According to r2SCAN, tetragonal Sc5P4S (I4/mmm, #139) has a lattice constant a of 3.746 Å, a lattice constant c of 26.48 Å, a density of 3.404 g/cm³, a mean distance to the nearest neighbour of 2.618 Å, a shortest distance from Sc to its first shell of neighbours of 2.603 Å and a longest distance from Sc to its first shell of neighbours of 2.692 Å.

At the PBEsol level, monoclinic ordered Mg0.25Zn0.75O (Pm, #6) (ε_[001] = +1.5%, uniaxial) shows a lattice constant a of 5.169 Å, a lattice constant b of 3.236 Å, a lattice constant c of 5.694 Å, a density of 4.960 g/cm³, a mean distance to the nearest neighbour of 1.974 Å and a shortest distance from O to its first shell of neighbours of 1.963 Å.

At the r2SCAN level, monoclinic intermetallic Ta8NbV5 (Pm, #6) (ε_[100] = -3%, uniaxial) shows a lattice constant a of 6.746 Å, a lattice constant b of 4.618 Å, a lattice constant c of 7.932 Å, a density of 13.01 g/cm³, a mean distance to the nearest neighbour of 2.613 Å and a shortest distance from Nb to its first shell of neighbours of 2.610 Å.

According to r2SCAN, orthorhombic CuAgSrBaO4 (Pmmm, #47) has a lattice constant a of 3.547 Å, a lattice constant b of 5.762 Å, a lattice constant c of 5.860 Å, a density of 6.382 g/cm³, a mean distance to the nearest neighbour of 2.152 Å and a shortest distance from Ag to its first shell of neighbours of 2.194 Å.

According to HSE06+D3, monoclinic tetrafluorosilane (SiF4) (C2/c, #15) (biaxially strained by -1% in the (001) plane) has a lattice constant a of 8.912 Å, a lattice constant b of 4.380 Å, a lattice constant c of 8.556 Å, a density of 2.325 g/cm³, a mean distance to the nearest neighbour of 1.564 Å and a shortest distance from F to its first shell of neighbours of 1.564 Å. Experimentally, unstrained SiF4 (phase not stated) has a density of 2.133 g/cm³ (90 K).

According to PBEsol, tetragonal strontium nickel manganese germanide (SrNiMnGe2) (I-4m2, #119) has a lattice constant a of 4.131 Å, a lattice constant c of 10.50 Å, a density of 6.421 g/cm³, a mean distance to the nearest neighbour of 2.569 Å, a shortest distance from Ge to its first shell of neighbours of 2.401 Å and a longest distance from Ge to its first shell of neighbours of 2.401 Å.

At the HSE06 level, trigonal ordered Mg0.25Cd0.75Se0.25Te0.75 (P3m1, #156) shows a lattice constant a of 4.549 Å, a lattice constant c of 14.86 Å, a density of 5.134 g/cm³, a mean distance to the nearest neighbour of 2.758 Å, a shortest distance from Mg to its first shell of neighbours of 2.782 Å and a longest distance from Mg to its first shell of neighbours of 2.801 Å.

According to r2SCAN, rhombohedral IGZO (InGaZnO4) (R3m, #160) has a lattice constant a of 3.311 Å, a lattice constant c of 25.76 Å, a density of 6.395 g/cm³ and a mean distance to the nearest neighbour of 1.981 Å. When InGaZnO4 (R-3m) is measured, the density is 6.1 g/cm³ (single crystal, epitaxial film, X-ray reflectivity).

According to r2SCAN, tetragonal intermetallic Mg2Y3 (P4/mmm, #123) (at p = 6 GPa) has a lattice constant a of 3.632 Å, a lattice constant c of 19.48 Å, a density of 4.077 g/cm³, a mean distance to the nearest neighbour of 3.197 Å, a shortest distance from Mg to its first shell of neighbours of 3.166 Å and a longest distance from Mg to its first shell of neighbours of 3.173 Å.

At the r2SCAN level, tetragonal indium bismuthide (InBi) (I4/m, #87) shows a lattice constant a of 12.30 Å, a lattice constant c of 3.221 Å, a density of 8.820 g/cm³ and a mean distance to the nearest neighbour of 3.179 Å.

According to r2SCAN, orthorhombic cobalt vanadium oxide (CoVO4) (Cmmm, #65) (biaxially strained by +2% in the (100) plane) has a lattice constant a of 6.122 Å, a lattice constant b of 6.372 Å, a lattice constant c of 2.885 Å, a density of 5.131 g/cm³, a mean distance to the nearest neighbour of 1.878 Å and a shortest distance from O to its first shell of neighbours of 1.859 Å.

According to HSE06, orthorhombic strontium platinum hydride (SrPtH4) (Immm, #71) has a lattice constant a of 4.240 Å, a lattice constant b of 4.961 Å, a lattice constant c of 7.090 Å, a density of 6.385 g/cm³, a mean distance to the nearest neighbour of 1.812 Å and a shortest distance from Sr to its first shell of neighbours of 2.683 Å.

According to r2SCAN, CaPdF5 (Immm) has a lattice constant a of 4.141 Å, a lattice constant b of 6.382 Å, a lattice constant c of 8.262 Å, a density of 3.674 g/cm³ and a mean distance to the nearest neighbour of 2.006 Å.

According to r2SCAN, cubic intermetallic NbRuFeIn (F-43m, #216) has a lattice constant a of 6.231 Å, a density of 10.01 g/cm³, a mean distance to the nearest neighbour of 2.698 Å, a shortest distance from In to its first shell of neighbours of 2.698 Å and a longest distance from In to its first shell of neighbours of 2.698 Å.

At the r2SCAN+D3(BJ) level, trigonal ordered Ga0.5Al0.5Te0.125Se0.875 (P3m1, #156) (biaxially strained by -0.75% in the (0001) plane) shows a lattice constant a of 3.760 Å, a lattice constant c of 32.78 Å, a density of 4.416 g/cm³, a mean distance to the nearest neighbour of 2.456 Å, a shortest distance from Ga to its first shell of neighbours of 2.416 Å and a longest distance from Ga to its first shell of neighbours of 2.581 Å.

At the PBEsol level, trigonal AsTe2 (P-3m1, #164) shows a lattice constant a of 4.117 Å, a lattice constant c of 5.483 Å, a density of 6.810 g/cm³ and a mean distance to the nearest neighbour of 2.903 Å.